Simulation summary

compound  symmetry  case  method  remark  result
cubic OsZrSb  F-43m  gap: HSE06, wavelength: 365, period: 100, width: 30, height: 150  an index that was given by hand  a lower bound, with an index that was given by hand  wire grid polarizer contrast ratio at 365 nm 67.6 dB
tetragonal Be2RuFe2Si3  P4/mmm  -  r²SCAN  -  volume per atom 10.3 Å^3/atom
tetragonal Nb4Ti4Pb3Ba4O24 (001) surface  P-42m  -  r²SCAN  -  WF 3.08 eV
Ni2RhIr2  Immm  (110) surface  r²SCAN  -  surface formation energy 2.23 J m-2
Y3Be3Al2Si  P-62m  -  r²SCAN  -  formation energy -0.40 eV/atom
monoclinic SnHgBaP2  Cc  temperature: 600, bands: hse06, carriers: holes, doping: 19  perturbation theory (r2SCAN)  -  optical dielectric constant (AMSET input) 13.5
tetragonal LaCa2GeN (001) surface  P4/mbm  -  r²SCAN  -  surface formation energy 0.97 J m-2
orthorhombic Ta7LaO19  Amm2  -  r²SCAN  -  magnetic moment per atom 0.00 μB per atom
tetragonal Zn2HgCu2Si2Te8  P-4  temperature: 600, bands: hse06, carriers: holes, doping: 19  r2SCAN's bands fitted to HSE06's (with spin-orbit coupling)  -  E_g used (HSE06+SOC) 1.17 eV
NbGeAs3  R3m  -  HSE  -  formation energy -0.17 eV/atom
cubic Na3TeF  Pm-3m  -  r²SCAN  -  volume per atom 20.3 Å^3/atom
rhombohedral Cu5Li2S5  R-3m  -  r2SCAN, from the optical spectrum  -  Drude plasma frequency 2.71 eV